According to r2SCAN+rVV10, hexafluorobutadiene adsorbed on amorphous HfO2 with 6.7 F per nm² (adsorbed as the whole molecule, 0.84 per square nanometre) (remark: one small patch, and a learned potential made the glass; the surface is metastable, as it has a lower form) has a closest bonding distance of adsorbate F to surface Hf of 2.40 angstrom, a largest adsorption-induced change in C-F bond length of 0.042 angstrom and a largest change in C–C bond distance upon adsorption of -0.011 angstrom.